Computed values

crystal  symmetry  case  theory  electron affinity [eV]
Cs2KIrF6  Fm-3m  (110) surface, 6.4 Å film  r2SCAN+SOC  1.17
Br6 K2 Os1 (110)  C2/m, no. 12  17.6 Å thick film  r²SCAN  5.15
P1 S1 Y1 Zn1  -  Se replacing S (SeS) in a sheet, site fraction 1/8  r2SCAN+D3(BJ)-ATM  5.09
Bi1 La1 O2 Te1 (100)  I4mm, no. 107  8.1 Å thick film  BEEF-vdW  2.74
Ba1 Si1 Te3 (010)  P-1, no. 2  7.7 Å thick film  vdW-DF2  4.11
δ-LiAlO₂ (110)  -  9.6 Å thick film  SCAN+rVV10  1.73
Ga2 Mg1 N4 Si1 (100)  I-42m, no. 121  11.4 Å thick film  PBEsol+D3(BJ)  5.57
KSmS2  R-3m  (11-20) surface, 4.1 Å film  v2-sregTM  4.25